orthorhombic NaLuRhSb (space group Imm2, #44); r²SCAN; a-axis length: 4.747 Å; lattice parameter b: 4.750 Å; c-axis length: 6.712 Å; crystallographic density D_x: 9.273 g cm⁻³; mean nearest-neighbour distance: 2.907 Å; average distance d_avg from Na to the 8 nearest atoms: 2.907 Å
tetragonal HfTaN (space group P4/nmm, #129), substitutional Nb impurity at the Ta site (Nb_{Ta}), 1 in 8; r²SCAN; a-axis length: 3.303 Å; c-axis length: 7.744 Å; d_avg (doped site to nearest atom): 2.178 Å; volume change per atom: -0.035 %
CuGe3As4 (space group Pmn21), Ga substituting for As (site 1 of 3), 1 in 16; r²SCAN (remark: doubtful: the k-mesh, or the interpolation on it, may be too coarse); a-axis length: 7.987 Å; lattice parameter b: 6.857 Å; c-axis length: 6.587 Å
monoclinic MgHf2Ni9 (space group C2/m, #12), substitutional Cu impurity at the Ni site (Cu_{Ni}) (site 2 of 3), 1 in 27; GGA-PBEsol; a-axis length: 8.247 Å; lattice parameter b: 4.762 Å; c-axis length: 8.252 Å; average nearest-neighbor distance at the 6-coordinate dopant site: 2.425 Å; volume change per atom: 0.271 %
cubic Co2AlSi (space group Fm-3m, #225), substitutional As impurity at the Si site (As_{Si}), 1 in 8; r²SCAN; a-axis length: 5.589 Å; average nearest-neighbor distance at the 8-coordinate dopant site: 2.429 Å; volume change per atom: 1.050 %
monoclinic Hf2Ta3Nb3C8 (space group C2/m, #12), substitutional Zr impurity at the Hf site (Zr_{Hf}), 1 in 4; r²SCAN; a-axis length: 11.05 Å; lattice parameter b: 6.378 Å; c-axis length: 6.393 Å; average nearest-neighbor distance at the 6-coordinate dopant site: 2.289 Å; volume change per atom: 0.269 %
chalcopyrite copper gallium telluride, substitutional Ge impurity at the Ga site (Ge_{Ga}), 10% Ge; r²SCAN; a-axis length: 6.045 Å; c-axis length: 12.06 Å; average nearest-neighbor distance at the 4-coordinate dopant site: 2.759 Å; volume change per atom: 0.813 %
hexagonal Ba3MnN3 (space group P6_3/m, #176), substitutional Ca impurity at the Ba site (Ca_{Ba}), 1 in 12; r²SCAN; a-axis length: 8.210 Å; c-axis length: 5.413 Å; average nearest-neighbor distance at the 4-coordinate dopant site: 2.527 Å; volume change per atom: -0.880 %
monoclinic Sn2Ge3Se4Te (space group Cm, #8); HSE; a-axis length: 14.65 Å; lattice parameter b: 4.089 Å; c-axis length: 10.18 Å; crystallographic density D_x: 5.677 g cm⁻³; mean nearest-neighbour distance: 2.690 Å; lattice angle β of the conventional cell: 120.4 degrees
monoclinic Ta3Si5C8 (space group Pm, #6), substitutional Ga impurity at the Si site (Ga_{Si}) (site 4 of 5), 1 in 10; r²SCAN; a-axis length: 5.653 Å; lattice parameter b: 3.196 Å; c-axis length: 10.62 Å; average nearest-neighbor distance at the 4-coordinate dopant site: 2.043 Å; volume change per atom: 1.335 %
tetragonal WFePd6 (space group P4/mmm, #123), substitutional Ni impurity at the Fe site (Ni_{Fe}), 1 in 4; r²SCAN; a-axis length: 3.890 Å; c-axis length: 7.732 Å; average nearest-neighbor distance at the 12-coordinate dopant site: 2.770 Å; volume change per atom: -0.191 %
CsAgPbF6 (space group P312); r²SCAN; a-axis length: 6.154 Å; c-axis length: 6.184 Å
CaF2 (space group Fm-3m), Cu substituting for Ca, 1 in 16; r²SCAN; a-axis length: 5.412 Å; average nearest-neighbor distance at the 8-coordinate dopant site: 2.245 Å; volume change per atom: -1.493 %
K2MgGeSe4, (100) slab, about 12 Å thick (on the ordered crystal's own axes); GGA-PBEsol; a-axis length: 6.643 Å; lattice parameter b: 7.936 Å; mean nearest-neighbour distance: 2.638 Å; thickness between the outermost atoms: 10.59 Å
stannite-type copper cobalt tin selenide, substitutional Zn impurity at the Cu site (Zn_{Cu}), 1 in 8; r²SCAN; a-axis length: 5.684 Å; c-axis length: 11.32 Å; average nearest-neighbor distance at the 4-coordinate dopant site: 2.463 Å; volume change per atom: 1.131 %
monoclinic Ca2Zn3In (space group Cm, #8), substitutional Ag impurity at the In site (Ag_{In}), 1 in 4; r²SCAN; a-axis length: 10.67 Å; lattice parameter b: 4.588 Å; c-axis length: 7.385 Å; average nearest-neighbor distance at the 10-coordinate dopant site: 3.021 Å; volume change per atom: -1.122 %
tetragonal In5AlSb6 (space group P-4m2, #115); r²SCAN; a-axis length: 4.589 Å; c-axis length: 19.46 Å
Mn3Si (space group Fm-3m), Sn substituting for Mn (next to 8 Mn), 1 in 24; GGA-PBEsol (remark: doubtful); a-axis length: 5.615 Å; average nearest-neighbor distance at the 8-coordinate dopant site: 2.502 Å; volume change per atom: 2.698 %
monoclinic MgBe2Se3 (space group Cc, #9); HSE; a-axis length: 6.611 Å; lattice parameter b: 11.57 Å; c-axis length: 6.548 Å; crystallographic density D_x: 3.903 g cm⁻³; mean nearest-neighbour distance: 2.281 Å; lattice angle β of the conventional cell: 108.4 degrees
rhombohedral VHf2TaC4 (space group R-3m, #166); r²SCAN; a-axis length: 3.171 Å; c-axis length: 30.88 Å; crystallographic density D_x: 11.80 g cm⁻³; mean nearest-neighbour distance: 2.209 Å; closest atom–atom distance: 2.160 Å
orthorhombic BaZnSe2 (space group Pnma, #62); HSE; a-axis length: 7.281 Å; lattice parameter b: 4.230 Å; c-axis length: 15.39 Å; crystallographic density D_x: 5.053 g cm⁻³; mean nearest-neighbour distance: 2.618 Å; closest atom–atom distance: 2.374 Å
MgYAg6 (space group C2/m), Ta substituting for Y, 1 in 4; r²SCAN; a-axis length: 9.384 Å; lattice parameter b: 4.164 Å; c-axis length: 8.395 Å; average nearest-neighbor distance at the 12-coordinate dopant site: 2.909 Å; volume change per atom: -2.217 %
3R-copper gallium oxide, substitutional Rh impurity at the Cu site (Rh_{Cu}), 7.69% Rh; r²SCAN; a-axis length: 2.961 Å; c-axis length: 17.24 Å; average nearest-neighbor distance at the 2-coordinate dopant site: 2.022 Å; volume change per atom: 0.247 %
monoclinic Sn4PtS9Se (space group Cm, #8), substitutional Br impurity at the S site (Br_{S}) (site 9 of 9), 5.56% Br; r2SCAN+D3(BJ); a-axis length: 22.14 Å; lattice parameter b: 3.689 Å; c-axis length: 8.798 Å; average nearest-neighbor distance at the 3-coordinate dopant site: 2.861 Å; volume change per atom: 2.349 %
trigonal sodium hexafluorostannate (Na2SnF6) (space group P-31m, #162), substitutional Mg impurity at the Na site (Mg_{Na}), 1 in 6; r²SCAN; a-axis length: 5.389 Å; c-axis length: 4.706 Å; average nearest-neighbor distance at the 6-coordinate dopant site: 2.046 Å; volume change per atom: -2.213 %
Ni3Ti-type TiPd3, substitutional Sn impurity at the Ti site (Sn_{Ti}) (site 2 of 2), 1 in 12; r²SCAN; a-axis length: 5.521 Å; c-axis length: 9.006 Å; average nearest-neighbor distance at the 12-coordinate dopant site: 2.809 Å; volume change per atom: 0.693 %
trigonal In2Bi2Te5 (space group P-3m1, #164); r2SCAN+D3(BJ); a-axis length: 4.330 Å; c-axis length: 18.00 Å
Fe2PtPd (space group P2/m); GGA-PBEsol; a-axis length: 5.364 Å; lattice parameter b: 2.681 Å; c-axis length: 7.872 Å
monoclinic Ga2B5N6As (space group Cm, #8); r²SCAN; a-axis length: 9.469 Å; lattice parameter b: 2.847 Å; c-axis length: 8.740 Å
tetragonal ScRhCu2 (space group P4/mmm, #123), substitutional Ru impurity at the Rh site (Ru_{Rh}), 1 in 8; r²SCAN; a-axis length: 3.698 Å; c-axis length: 4.073 Å; average nearest-neighbor distance at the 12-coordinate dopant site: 2.698 Å; volume change per atom: -0.114 %
A15 niobium-tin (space group Pm-3n, #223), substitutional Pt impurity at the Nb site (Pt_{Nb}), 1 in 24; r²SCAN; a-axis length: 5.291 Å; average nearest-neighbor distance at the 14-coordinate dopant site: 3.088 Å; volume change per atom: -0.759 %
cubic Hf3Zn3N (space group Fd-3m, #227), substitutional B impurity at the N site (B_{N}), 1 in 4; r²SCAN; a-axis length: 12.00 Å; average nearest-neighbor distance at the 6-coordinate dopant site: 2.291 Å; volume change per atom: 1.449 %